Computed values

Within r2SCAN+rVV10, Hf0.5Zr0.5O2:Y (Pca2₁, 6.25% cation-site substitution, 1.56% of O sites vacant for charge balance) ((111) film at +3% biaxial strain, one quasi-random Hf15Zr15Y2O63 cell) is found to have an effective coordination number of Y of 6.4, a mean bond length of Y of 2.282 Å, an effective coordination number of Hf of 6.5, a mean bond length of Hf of 2.141 Å, an effective coordination number of Zr of 6.3 and a mean bond length of Zr of 2.146 Å.